We ran ωB97M-V/SMD//B3LYP-D4 with 12 explicit outer waters and a learned potential's vibrations on the aqueous conversion of [In(OH)2(H2O)4]⁺ (octahedral, singlet) to [In(OH)2(H2O)5]⁺ (pentagonal bipyramidal, singlet) (balanced by liquid water) (remark: not checked against measurements; unsure by about 10 kJ/mol) and found that its change in standard Gibbs free energy at 25 °C is 23.0 kJ/mol.
We ran GGA-PBEsol on the band of the N-C stretch of CH2 bonded to C and N (mixed with the rock of CH3 bonded to C; C-C stretch of CH3 bonded to C; the lower in wavenumber of 2 such; one mode per cell) at the reacting site after the step Si-H* + Hf(NEtMe)4 → Si-Hf(NEtMe)3* + HNEtMe on H/Si(100)-(2×1) at 1 ML coverage (one H on each dimerized Si) (1.2 nm² cell) (remark: not checked against measurements; the product may have lower forms; rough, from few k-points) and found that its IR intensity per cell summed over both in-plane directions is 53 km/mol.
We ran transition-state theory on optB88-vdW//r²SCAN+rVV10 on the reaction MoCp2H2 → MoH(C5H5)2* + H* (MoCp2H2 = bis(cyclopentadienyl)dihydridomolybdenum) at a full inhibitor layer of acetic acid (bound by AcOH → C2H3O2* + ½ H2; 7.4 per nm²) on W(110) (clean surface) (1.48 nm² cell, gas at 10 Pa) (remark: not checked against measurements; from a constrained structure, not a true saddle; the final products' energy is unknown; the inhibitors move aside, over an unknown barrier; with estimated vibrations) and found that its log10 of the site-normalized net reaction rate in s⁻¹ at 150 °C, with competing channels neglected is -57.6, its log10 of the site-normalized net reaction rate in s⁻¹ at 250 °C, with competing channels neglected is -46.8 and its log10 of the site-normalized net reaction rate in s⁻¹ at 350 °C, with competing channels neglected is -39.4.
We ran r²SCAN+rVV10 on polar o-HfO2 with 6.25% of the cations replaced by Si ((111) film at -2% biaxial strain, one quasi-random Hf30Si2O64 cell, uniform polarization reversal through the tetragonal structure) (remark: not checked against measurements; the path passes a structure below both polar states; the tetragonal structure is distorted) and found that its energy barrier for polarization reversal is 11.3 meV per formula unit.